Al2 S1 Se3 Tl2 in P3m1 ((0001) biaxial strain, ε = -2%) was studied in r2SCAN meta-GGA (remark: without LO-TO splitting), where its top zone-centre optical mode equals 408 cm-1.
Within DFT (PBEsol), L12 TiCo3 in Pm-3m (-2.4% biaxial strain in the (111) plane) (remark: doubtful: the cells may be in different spin or electronic states, so their differences needn't come from the stated change; without LO-TO splitting) is found to have a top zone-centre optical mode of 313 cm-1.
B2 Ba1 O6 Pb1 in R-3 ((10-10) biaxial strain, ε = +3%) was studied in r2SCAN meta-GGA (remark: without LO-TO splitting), where its top zone-centre optical mode equals 1201 cm-1.
Within PET-OMAD-S (machine-learned potential), As3 La6 Sb1 Se2 in C2 (constrained to the Y6SbAs3Se2 lattice) (remark: without LO-TO splitting) is found to have a top zone-centre optical mode of 225 cm-1.